First-principles data

formula & case & functional & remark & result \\
\hline
V_O + 2 H near the a-HfO2/a-SiO2 interface & 5.5 Å into the amorphous SiO2 from interface 1 & HISS & one site in one model; the passivant doesn't stay bonded at the defect; its depth differs with its charge; not checked against measurements & passivation reaction energy at the midgap Fermi level of amorphous HfO2, chemical potential set by H2 molecules (negative if exothermic) -0.13 eV \\
V_O + 2 H near the a-SiO2/a-InGaZnO4 interface & 3.1 Å into the amorphous InGaZnO4 from interface 2 & DFT-HSE06 & one site in one model; a lower structure may be missing; the passivant doesn't stay bonded at the defect; an unsure charge correction; not checked against measurements & passivation reaction energy at the midgap Fermi level of amorphous InGaZnO4, chemical potential set by H2 molecules (negative if exothermic) -3.16 eV \\
C_O-H complex near the a-Al2O3/a-InGa3Zn2O8 interface & 5.9 Å into the amorphous InGa3Zn2O8 from interface 1 & DFT-r2SCAN & one site in one model; includes a wider rearrangement of the stack; an unsure charge correction; the passivant doesn't stay bonded at the defect; its depth differs with its charge; not checked against measurements & passivation reaction energy at the midgap Fermi level of amorphous InGa3Zn2O8, chemical potential set by H2 molecules (negative if exothermic) -1.20 eV \\
Si vacancy with added 2 H near the interface of SiO2 on Si0.75Ge0.25(001) strained to Si & 3.5 Å into the Si0.75Ge0.25 from interface 1 & HISS & one site in one model; a nearby site is lower; a lower state of another sort isn't counted; includes a wider rearrangement of the stack; not checked against measurements & reaction energy ΔE of passivation by atom exchange with H2 molecules, for a Fermi level in the middle of the Si0.75Ge0.25 band gap (ΔE < 0 if exothermic) -1.90 eV \\
an O vacancy with added H near the interface of amorphous Al2O3 on β-Ga2O3(-201) & 6.0 Å into the β-Ga2O3 from interface 1 & DFT-HSE06 & one site in one model; the passivant doesn't stay bonded at the defect; its depth differs with its charge; not checked against measurements & passivation reaction energy (negative if exothermic) exchanging atoms with H2 molecules (Fermi level at mid-gap of β-Ga2O3) -0.55 eV \\
V_S–2H complex near the a-Al2O3/monolayer MoS2 interface & 1.5 Å into the monolayer MoS2 from interface 1 & HSE06+D3(BJ) & one site in one model; not checked against measurements & passivation reaction energy (negative if exothermic) exchanging atoms with H2 molecules at a Fermi level at mid-gap of monolayer MoS2 -1.91 eV \\
C on O's site with added H near the interface of amorphous HfO2 on amorphous In3GaZn2O8 & 6.4 Å into the amorphous In3GaZn2O8 from interface 2 & DFT-HSE06 & one site in one model; includes a wider rearrangement of the stack; the passivant doesn't stay bonded at the defect; not checked against measurements & passivation reaction energy at the midgap Fermi level of amorphous In3GaZn2O8, chemical potential set by H2 molecules (negative if exothermic) -2.18 eV \\
Ca on Ga's site with added H near the interface of Si3N4 on the polar faces of GaN & 3.0 Å into the GaN from interface 1, the Ga face, (0001), of GaN against Si3N4 & DFT-HSE06 & one site in one model; its depth differs with its charge; not checked against measurements & reaction energy ΔE of passivation by atom exchange with H2 molecules, for a Fermi level in the middle of the GaN band gap (ΔE < 0 if exothermic) -1.45 eV \\
O dangling bond (backed by one Si) with added H near the interface of amorphous SiO2 on monolayer MoS2 & 0.5 Å into the amorphous SiO2 from interface 1 & HSE06+D3(BJ) & one site in one model; includes a wider rearrangement of the stack; a lower structure may be missing; this method missed its lab check & passivation reaction energy (negative if exothermic) exchanging atoms with H2 molecules at a Fermi level at mid-gap of monolayer MoS2 -2.52 eV \\
O vacancy with added H near the amorphous ZrO2/amorphous Al2O3 interface & 0.9 Å into the amorphous Al2O3 from interface 1 & DFT-HSE06 & one site in one model; includes a wider rearrangement of the stack; a lower structure may be missing; the passivant doesn't stay bonded at the defect; a nearby site is lower; a lower state of another sort isn't counted; its depth differs with its charge; not checked against measurements & passivation reaction energy at the midgap Fermi level of amorphous ZrO2, chemical potential set by H2 molecules (negative if exothermic) -0.19 eV \\
P on Si's site with added H near the interface of HfO2/SiO2 on Si(001) & 2.1 Å into the Si from interface 1, the upper (001) face of Si against SiO2 & DFT-HSE06 & one site in one model; includes a wider rearrangement of the stack; not checked against measurements & energy change on passivation, with atoms exchanged with H2 molecules and the Fermi level at the centre of the silicon band gap (negative if energy is released) -0.67 eV \\
S replacing one Si atom near the interface of the Si3N4/Si(001) stack after H addition & 3.3 Å into the Si from interface 1 & DFT-r2SCAN & one site in one model; not checked against measurements & energy change on passivation, with atoms exchanged with H2 molecules and the Fermi level at the centre of the silicon band gap (negative if energy is released) -0.12 eV \\